Calculated properties

According to DFT (PBEsol), the (11-20) surface of Co3PdNi2 (space group P3m1) (5.1 Å film) has a magnetic moment per atom of 1.2 μ_B/atom.
At the GFN1-xTB (tight binding) level, a neutral vacancy (VSi) (site 3 of 9) in monoclinic Si (space group P2_1/m) (36-atom cell, from the pure elements) (remark: doubtful: the cell, or its vacuum, may be too small for this result) shows an E_form of 2.7 eV.
According to DFT (r2SCAN), a (110)-oriented tetragonal Fe2MnNi2Pt surface (space group P4mm) (7.4 Å film) (remark: not the ground state; doubtful: it includes the strain energy of another functional's geometry) has a surface energy γ of 2.1 J/m^2.
At the PBEsol+DMFT level, a (001)-oriented lacunar spinel GaSe8V4 surface (space group F-43m) (15.1 Å film) shows a maximum PM-phase persistent d-shell moment of 1.884 μB and a largest instantaneous d-electron local moment of 2.459 μB.
At the hybrid DFT (HSE06) level, substitutional Bi on the Ir site in RhIr2Te6 (space group C2/m, no. 12) (1 in 12) shows a N(E) within ~0.4 eV of E_F of 0.250 states/eV per atom.
At the hybrid DFT (HSE06) level, a neutral S vacancy defect (VS) (site 1 of 2) in monoclinic ordered GeS0.25Te0.75 (space group Cm) (32-atom cell, from the pure elements) shows an E_form of 1.6 eV.
At the N12-SX level, a (100)-oriented orthorhombic ordered In0.6Al0.4P0.2As0.8 surface (space group Imm2) (4.1 Å film) shows a calculated bandgap of 2.4 eV.
At the DFT (r2SCAN) level, the (010) surface of Pb5Sn2Se7 (space group C2/m) (13.4 Å film) shows an electron affinity (EA) of 3.6 eV.
At the BEEF-vdW level, a (11-20)-oriented rhombohedral CoCuNi2 surface (space group R-3m) (7.4 Å film) shows a calculated bandgap of 0.0 eV.
According to hybrid DFT (HSE06), a (10-10)-oriented hexagonal ScTi2Zn6 surface (space group P6/mmm) (19.1 Å film) has a calculated bandgap of 0.0 eV.
At the DFT (PBEsol) level, a Hf substitutional on Nb (HfNb) in orthorhombic NbPtSi (space group Pnma) (1 in 8) shows a substitution energy of -0.9 eV.
At the DFT (PBEsol) level, orthorhombic CaNiSi2 (space group Cmcm) shows a V/N of 16 A^3/atom.
At the hybrid DFT (HSE06) level, a (0001)-oriented hexagonal Ag3Mg surface (space group P6_3/mmc) (4.7 Å film) shows a calculated bandgap of 0.0 eV.
At the DFT (r2SCAN) level, a (100)-oriented tetragonal Fe2NiPd surface (space group I4/mmm) (7.2 Å film) shows a surface energy γ of 2.2 J/m^2.
At the DFT (r2SCAN) level, orthorhombic TeTi5 (space group Cmmm) shows a N(E) within ~0.2 eV of E_F of 1.155 states/eV per atom.
According to DFT (r2SCAN), monoclinic Al5Mo (space group C2/c) has a N(E) within ~0.4 eV of E_F of 0.247 states/eV per atom.
At the BEEF-vdW level, Ti12AgZn3 (space group P4/mmm) shows a N(E) within ~0.4 eV of E_F of 1.363 states/eV per atom.
At the r²SCAN+D3(BJ) level, a neutral Se vacancy defect (VSe) (site 5 of 7) in trigonal Hf3S3Se7Sn2 (space group P3m1) (45-atom cell, from the pure elements) shows an E_form of 1.5 eV.
According to hybrid DFT (HSE06), Ge substituting for In in Hf4ZnInC2 (space group P-6m2) (1 in 4) has a N(E) within ~0.4 eV of E_F of 0.337 states/eV per atom.
According to DFT (r2SCAN), a neutral O vacancy defect (VO) (site 1 of 3) in monoclinic Gd2O7Si2 (space group C2/m) (33-atom cell, from the pure elements) (remark: doubtful: it includes the strain energy of another functional's geometry) has an E_form of 6.2 eV.
At the PET-OMAD-S (machine-learned potential) level, hexagonal Cu3Ti (space group P6_3/mmc) shows a lowest optical-branch frequency at the BZ center (negative for an imaginary mode) of 79.16 cm⁻¹.
At the SevenNet-l3i5 (machine-learned potential) level, hexagonal Ge2SiTa3V3 (space group P-62m) shows a bulk modulus K of 173 GPa.
At the DFT (PBEsol) level, a (001)-oriented cubic SSeSn surface (space group F-43m) (10.6 Å film) shows a surface energy γ of 0.3 J/m^2.
At the TASK level, a (100) slab of Ba2HIO (about 12 Å thick (on the ordered crystal's own axes)) shows an ionization potential (IP) of 4.5 eV.
At the PBEsol+D3 level, a C substitutional on B (CB) (next to 4 As) in rhombohedral As2B4PSb (space group R3m) (1 in 16) (remark: doubtful: it includes the strain energy of another functional's geometry) shows a substitution energy of 3.0 eV.
According to DFT (r2SCAN), a neutral Ti vacancy (site 1 of 2) in HfTi2SiO8 (space group P2) (24-atom cell, from the pure elements) has an E_form of 15.1 eV.
According to mBEEF, orthorhombic BeHg3S2Te2 (space group Amm2) has a V/N of 27 A^3/atom.
At the DFT (r2SCAN) level, a (001)-oriented tetragonal CaP2Pd4 surface (space group P4_2/mnm) (3.7 Å film) shows a surface energy γ of 1.2 J/m^2.
According to DFT-LDA, MgCdTe2 (space group R3m) (remark: doubtful: it includes the strain energy of another functional's geometry) has a formation energy of -0.6 eV/atom.
According to DFT (PBEsol), the (100) surface of Ti3InN (space group C2/m) (17.7 Å film) has a N(E) within ~0.2 eV of E_F of 0.819 states/eV per atom.
According to mBEEF, a neutral native Rb interstitial (Rb_i) in cubic CdF6LiRb2 (space group Fm-3m) (40-atom cell, from the pure elements) (remark: doubtful: it includes the strain energy of another functional's geometry) has an E_form of -1.2 eV.
At the DFT (r2SCAN) level, the (001) surface of YAlO3 (space group Pnma) (7.7 Å film) shows a surface energy γ of 1.7 J/m^2.